Calculated properties

Q: What does r²SCAN give for the (110) surface of Ti3AlO (Cmcm) (8.7 Å film)?
A: The γ_surf is 2.2 J/m2.

Task: estimate the PBEsol result for a slab cut parallel to the (010) plane of RbCo3O6 (thickness: approx. 13 Å, indexing: ordered cell).
Answer: D(E) averaged from about 0.2 eV below to about 0.2 eV above E_F 0.508 states/eV per atom, near-E_F spin polarization -80.64 % and largest atomic spin magnetic moment 1.795 μ_B

Task: estimate the r2SCAN+D3(BJ)-ATM+SOC result for AgCu3 (Imma, #74) (remark: doubtful: it includes the strain energy of another functional's geometry).
Answer: formation enthalpy 0.1 eV/atom

Task: estimate the TASK result for the neutral point defect V_N (site 2 of 2) in Ca3CrN3 (Cmcm, #63) (simulation box of 28 atoms) (remark: doubtful: differences from other cells or methods may come from unequal k-meshes, smearings or other settings).
Answer: largest atomic spin magnetic moment 2.816 μ_B